Calculated properties

Compound & Symmetry & Case & Theory & Remark & Axial ⁹¹Zr hyperfine coupling b (A∥ = a + 2b) [MHz] \\
\hline
monoclinic ZrO$_2$ & - & point defect As$_{\mathrm{O}}$, charge +2, spin 1/2, on the O site with 3 Zr at a mean 2.09 Å, about C1 symmetry, nucleus: Zr with 6 O at 2.03 to 2.34 Å and 1 As at 2.86 Å, 2.86 Å from the atom with the most spin & r2SCAN on HSE06 geometries & this charge is never the stable one; the isotropic part lacks core polarization; in a test radical the isotropic part was over 25% off the all-electron value & -10.1 \\
monoclinic ordered Hf$_{0.5}$Zr$_{0.5}$O$_2$ & Pc & point defect Cu$_{\mathrm{Hf}}$, polar orthorhombic phase, Hf and Zr in alternate (001) planes, charge +1, spin 2, about C1 symmetry, nucleus: Zr with 7 O at 2.04 to 2.30 Å, 3.62 Å from the atom with the most spin & HSE06 & hardly checked against measurements for such a metal; this charge is never the stable one; a lower, rearranged state exists; the isotropic part lacks core polarization & -0.75 \\